DFT-r2SCAN predicts that β-Ga2O3 (C2/m) containing La_Ga defects at 6.3×10²⁰ cm⁻³ (1.67% of all Ga sites) (periodic neutral doping, 6 O neighbour shell, cell fixed at the r2SCAN lattice of the undoped host, local symmetry m) (remark: not checked against measurements) has an average first-shell distance around lanthanum of 2.345 Å, a length of the shortest bond to lanthanum of 2.241 Å, a longest La nearest-neighbor bond length of 2.446 Å, a displacement Δr of La relative to the host lattice site of 0.31 Å and an average nearest-neighbor distance of the replaced atom in the undoped crystal of 1.998 Å.
DFT-r2SCAN predicts that R3m InGaZnO4 with 11.1% of the Ga atoms replaced by La (1.4×10²¹ cm⁻³) (Ga, Zn in separate layers, ordered array of neutral dopants, undoped-host r2SCAN cell, site point group Cs) (remark: not checked against measurements; the cell's shape limits the site symmetry) has an average first-shell distance around lanthanum of 2.251 Å, a length of the shortest bond to lanthanum of 2.219 Å, a longest La nearest-neighbor bond length of 2.305 Å, a displacement Δr of La relative to the host lattice site of 0.11 Å and an average nearest-neighbor distance of the replaced atom in the undoped crystal of 1.932 Å.